Calculated properties

LaIn5 (Immm); the RPA on formation and cohesion (on r²SCAN's orbitals) (remark: from fcc In); RPA energy of formation ΔEf -0.332 eV per atom
SbTe2Tl (R-3m); the RPA on formation and cohesion (on r²SCAN's orbitals); RPA energy of formation ΔEf -0.22 eV per atom; RPA atomization energy per atom 2.57 eV per atom
TiV2 (P-3m1); the RPA on formation and cohesion (on r²SCAN's orbitals) (remark: from hcp Ti); RPA energy of formation ΔEf 0.16 eV per atom
BBrMg2N2 (R-3m); the RPA on formation and cohesion (on r²SCAN's orbitals); RPA energy of formation ΔEf -1.24 eV per atom; RPA atomization energy per atom 4.41 eV per atom
orthorhombic GaLaO3 (Pnma); the RPA on formation and cohesion (on r²SCAN's orbitals); RPA energy of formation ΔEf -2.96 eV per atom
AlN3SiSr (Cc); the RPA on formation and cohesion (on r²SCAN's orbitals); RPA energy of formation ΔEf -1.41 eV per atom; RPA atomization energy per atom 5.33 eV per atom
orthorhombic perovskite LaO3Y; the RPA on formation and cohesion (on r²SCAN's orbitals); RPA energy of formation ΔEf -3.75 eV per atom
BiNaSe2 (R-3m); the RPA on formation and cohesion (on r²SCAN's orbitals); RPA energy of formation ΔEf -0.85 eV per atom; RPA atomization energy per atom 2.91 eV per atom
Ti3SiC2 (P63/mmc); the RPA on formation and cohesion (on r²SCAN's orbitals) (remark: from hcp Ti); RPA energy of formation ΔEf -0.86 eV per atom
InSc (P4/mmm); the RPA on formation and cohesion (on r²SCAN's orbitals) (remark: from fcc In); RPA energy of formation ΔEf -0.47 eV per atom